First-principles data

## ClF₃ on fluorinated m-HfO₂(001) (7.6 bridging F/nm²), adsorbed without dissociation, 0.95/nm²
rev-vdW-DF2//r2SCAN+rVV10 results
remark: not checked against measurements; one of several forms of this termination; the surface is metastable, as it has a lower form; at best metastable, as a reacted form is lower in r2SCAN+rVV10
adsorption energy (negative if bound): -0.66 eV

## thermal molybdenum ALD on Mo(110) with (EtC6H5)2Mo pulsed first and O₂ second, doses: 10 Pa for 2 s then 100 Pa for 10 s, with 5 s purges, PhEt: ethylbenzene
a mean-field microkinetic model on optB88-vdW//rev-vdW-DF2 (worse than guessing on published processes) results
remark: this model missed its lab check; the model has no sink for the precursor's carbon, so any that stays limits growth; saturation is unsure, as dense layers rebuild the surface
ALD window start temperature (temperature scan 50 to 400 °C): 400 °C